Simulation summary

## K2CdSnS4 [I-42m], (001) surface, 10.1 Å film
r2SCAN+D3(BJ) results
surface energy: 1.01 J/m2

## ZrPd2Ag [P4/mmm], (110)-oriented surface, slab thickness = 4.8 Å
HSE06 hybrid DFT results
remark: doubtful
work function: 4.11 eV

## Zn2SiO4 [I-42m]
rigid-ion Morse (force field) results
lowest optical phonon at the zone centre (negative if imaginary): 190.8 cm⁻¹

## MgSc3Fe2 [P4/mmm], (110)-oriented surface, slab thickness = 8.8 Å
r2SCAN meta-GGA results
density of states within about 0.2 eV of the Fermi level: 0.826 states/eV per atom
spin polarisation near the Fermi level: -6.17 %
largest spin moment on one atom: 2.758 μB

## MgRh4NiIn2 [P4/mmm], point defect v_Ni^{0}, 32-atom supercell, elemental reference states
DFT (PBEsol) results
formation energy: 1.46 eV

## Ru4FeIr4 [I4/mmm], (110)-oriented surface, slab thickness = 11.3 Å
HSE06 hybrid DFT results
magnetic moment: 0.68 μB/atom

## Mg3Y3Ir2Au [P-62m], (10-10)-oriented surface, slab thickness = 6.4 Å
v2-sregTM results
theoretical band gap: 0.00 eV

## Hg2Zn4STe5 [P1], point defect In_Zn (site 4 of 4), 1/12 substitution
r2SCAN+D3(BJ)-ATM results
remark: doubtful: it includes the strain energy of another functional's geometry
substitution energy: 0.94 eV